Task: estimate the r2SCAN + a Boltzmann size-effect model result for ScPtGa in #62 ((001) top surface, current in that plane and perpendicular to [010], single crystal with fully diffuse surfaces) (remark: not checked against measurements; its bulk resistivity comes from a calculation that missed its lab check).
Answer: thin-film resistivity at 295 K and 5 nm thickness 27.2 μΩ cm, thin-film resistivity at 295 K and 10 nm thickness 24.6 μΩ cm and thin-film resistivity at 295 K and 20 nm thickness 23.2 μΩ cm

Q: What does RPBE + a Boltzmann size-effect model give for TiRuP in #189 ((11-20) top surface, current along [0001], single crystal with fully diffuse surfaces) (remark: not checked against measurements; its bulk resistivity comes from a calculation that missed its lab check; the phonons aren't converged; the lattice has imaginary phonons at 295 K in one or more functionals; the mean free path is too short for Boltzmann transport to be reliable)?
A: The thin-film resistivity at 295 K and 5 nm thickness is 202 μΩ cm, the thin-film resistivity at 295 K and 10 nm thickness is 200 μΩ cm and the thin-film resistivity at 295 K and 20 nm thickness is 199 μΩ cm.

Q: What does r2SCAN + a Boltzmann size-effect model give for LuCu2 in #74 ((010) top surface, current in that plane and perpendicular to [100], single crystal with fully diffuse surfaces) (remark: not checked against measurements; its bulk resistivity comes from a calculation that missed its lab check)?
A: The thin-film resistivity at 295 K and 5 nm thickness is 41.0 μΩ cm, the thin-film resistivity at 295 K and 10 nm thickness is 34.0 μΩ cm and the thin-film resistivity at 295 K and 20 nm thickness is 30.2 μΩ cm.